First-principles data

| crystal | space group | case | method | remark | result | lab value |
|---|---|---|---|---|---|---|
| Al₂B₂N₃P | Amm2 | - | MACE-MPA-0 (machine-learned potential) | without LO-TO splitting | ω_max(Γ) 742 cm^-1 | - |
| magnesium tungsten oxide (Mg₃WO₆) | R3̄ | - | WC | doubtful: it includes the strain energy of another functional's geometry | heat of formation -2.57 eV/atom | - |
| tin selenide (SnSe) | - | 2D form, +4.8% biaxial strain in its plane | r2SCAN | - | electron affinity χ 3.40 eV | - |
| hexagonal GdH₃O₃ | - | - | r2SCAN | - | largest atomic spin magnetic moment 6.763 μB | - |
| CoNi₂Cu₃ intermetallic | Pmmm | -3% uniaxial strain along [010] | EAM (force field) | - | strain energy per atom 3.301 meV/atom; uniaxial stress σ (positive in tension) -2.953 GPa | - |
| tin silicide (SnSi) | Pmma | Pmm2 order with 50% unlike pairs | PBE | - | unit-cell edge length a 4.295 angstrom; b-axis lattice constant 4.211 angstrom; length of lattice vector c 6.125 angstrom; calculated density 4.401 g cm⁻³; average nearest-neighbor distance 2.541 angstrom | - |
| silver cobalt oxide (AgCoO₂) | R3̄m | +1.5% uniaxial strain along [0001] | PBEsol | without LO-TO splitting | ω_max(Γ) 608 cm^-1 | - |
| AlB₂P₃ | P6̄m2 | - | LDA | - | DOS within ~0.4 eV of EF 0.241 states/eV per atom | - |
| D019 Ti3Sn | P63/mmc | +3% shear strain between [11-20] and [0001] | PBE | - | DOS within ~0.2 eV of EF 1.035 states/eV per atom | - |
| PbCsBrCl₂ perovskite | P4/mmm | - | PET-MAD-S 1.6 (machine-learned potential) | - | heat of formation -1.72 eV/atom | - |
| MgGeSn₂N₄ | C2 | +3% shear strain between [001] and [010] | PBE+D3 | - | hole effective mass mh* harmonically averaged over directions 0.809 m_e; strain energy per atom 1.499 meV/atom; shear stress 1.053 GPa | - |
| platinum palladium silicide (PtPdSi₂) | Pmn2₁ | +2.4% uniaxial strain along [100] | PET-MAD-S 1.6 (machine-learned potential) | - | strain energy per atom 3.001 meV/atom; uniaxial stress σ (positive in tension) 2.672 GPa | - |
| In₃AlPSb₃ | R3m | on the lattice of AlIn3AsSb3 | PBEsol | - | arithmetic mean of the Voigt and Reuss shear moduli 23.30 GPa; Hill-averaged Young's modulus 59.20 GPa; elastic tensor component C11 78.42 GPa; elastic tensor component C12 26.42 GPa; elastic tensor component C13 22.79 GPa; elastic tensor component C33 86.19 GPa | - |
| anatase TiO2 | I41/amd | -0.8% biaxial strain in the (100) plane | GFN1-xTB (tight binding) | doubtful | electron band mass 1.04 m_e | unstrained TiO2 (anatase, I41/amd): electron mass = 1 m_e (approximate) |
| BiK₂SbTe₄ | C2/m | - | PET-OMat-S (machine-learned potential) | - | heat of formation -0.58 eV/atom | - |
| thallium manganese oxide (Tl₂MnO₃) | Pnma | - | PBE+U | - | cell volume per atom 16.1 Å^3/atom | - |